Q: What does DD-PBE0 on HSE06 geometries give for the N_B defect in cubic boron nitride (charge +1, spin 1/2, about C3v symmetry, nucleus: B with 4 N at 1.51 to 1.57 Å, 1.51 Å from the atom with the most spin, mean of 3 alike) (remark: the sign means little, as η is near 1)?
A: The ¹¹B nuclear quadrupole coupling eQV_zz/h is -0.31 MHz.